Simulation summary

Crystal & System & Theory & Remark & Trap energy E$_T$ − E$_V$ for the +1/0 transition, with E$_V$ of 4H-SiC [eV] & Trap energy E$_T$ − E$_V$ for the 0/-1 transition, with E$_V$ of 4H-SiC [eV] \\
\hline
C on Si's site near the interface of SiO2 on the polar faces of 4H-SiC & 1.4 Å into the 4H-SiC from interface 2, the C face, (000-1), of 4H-SiC against SiO2, at a site bonded to 4 C & TASK & one site in one model; one charge is only metastable; the same calculation in HSE06 missed its lab check & -0.32 & 3.20 \\